Computed values

crystal; symmetry; method; remark; alloy formation enthalpy from the Cm parent compounds In6NP3As2 and In6NSb3As2 [meV/atom]
In6NSbP2As2; Cm, monoclinic; HSE06; doubtful: it includes the strain energy of another functional's geometry; 20.21
In6NSb2PAs2; Cm; HSE06; doubtful: it includes the strain energy of another functional's geometry; 9.830